Calculations on a Ga atom (neighbours O at 1.82, 1.87 and 1.88 Å; H at 1.53 Å; nearest metal Ga at 3.02 Å; 1.53 Å from the defect) at an O vacancy holding one H (charge -1; as H on metal; the missing O was bonded to 1 In and 2 Ga; nearest metals Ga at 1.6 Å, In at 1.6 Å, Ga at 2.2 Å, In at 3.1 Å and Ga at 3.6 Å) in a-InGaZnO4 obtained at a quenching rate of 3 K ps⁻¹ with r²SCAN (remark: not checked against measurements; a learned potential made the glass; metals trap two of the electrons, and in HSE06 such forms are almost never as stable as charge +1; without the cell's charged background, about 0.2 eV higher per unit of positive charge; with the core hole its sign may differ) yield an initial-state contribution to the Ga 1s binding energy shift from the average over Ga atoms in the defect-free film of -0.41 eV and an initial-state Ga 1s core-level binding energy shift relative to the same atom in the defect-free structure of -0.44 eV.
Calculations on a Ga atom (neighbours O at 1.89, 1.91, 1.97 and 2.07 Å; H at 1.60 Å; nearest metal Ga at 2.93 Å; 1.6 Å from the defect) at an O vacancy holding two H (charge 0; as two H on metals; the missing O was bonded to 3 Ga; nearest metals Ga at 1.7 Å, Ga at 1.9 Å, Ga at 2.1 Å, Ga at 2.9 Å and Ga at 3.2 Å) in amorphous Ga2O3 with r²SCAN (remark: not checked against measurements; a learned potential made the glass; with the core hole its sign may differ) yield an initial-state contribution to the Ga 1s binding energy shift from the average over Ga atoms in the defect-free film of 0.40 eV and an initial-state Ga 1s core-level binding energy shift relative to the same atom in the defect-free structure of 0.40 eV.